DFT results

When a complex of Ti incorporated on the Hf sublattice and Si incorporated on the Hf sublattice (TiHf–SiHf) in monoclinic HfO2 (space group P21/c) (charge -1, spin 1/2, about C1 symmetry, nucleus: Si with 4 O at 1.65 to 1.73 Å and 1 Ti at 2.83 Å, part of the defect, 2.83 Å from the atom with the most spin) is calculated with DD-PBE0 on HSE06 geometries, the Voronoi spin population of the atom is 0.001 electrons.

When Mg incorporated on the Si sublattice (MgSi) in beta-SiC (3C polytype, charge -1, spin 1/2, about C3v symmetry, nucleus: Si with 4 C at 1.86 to 1.89 Å, 1.86 Å from the atom with the most spin, mean of 3 alike) is calculated with HSE06, the Voronoi spin population of the atom is 0.003 electrons, the Ns↑ − Ns↓ in the atom's PAW sphere is -0.003 electrons, the p contribution to the site's PAW-sphere spin magnetisation is -0.007 electrons and the d-orbital spin population in the atom's PAW sphere is 0.009 electrons.

When a complex of S on a lattice site and Pt on a lattice site (SSi–PtSi) in Si (charge -1, spin 1/2, about Cs symmetry, nucleus: Si with 4 Si at 2.36 to 2.37 Å, 5.96 Å from the atom with the most spin, mean of 2 alike) is calculated with r2SCAN on HSE06 geometries (remark: this charge is never the stable one), the Voronoi spin population of the atom is 0.033 electrons.